First-principles data

CaMgO2 (Pmmn) / r²SCAN / energy of formation: -3.00 eV/atom
Sr4ZnO5 (Pca21), treated as non-magnetic / r²SCAN / energy of formation: -2.69 eV/atom